When Ba2 Ge1 Pd1 (P21/m, monoclinic) is calculated with DFT-r2SCAN, the B0 is 34 GPa.

We ran DFT-r2SCAN on Al3 Co1 (Pnma, orthorhombic) and found that its B0 is 128 GPa.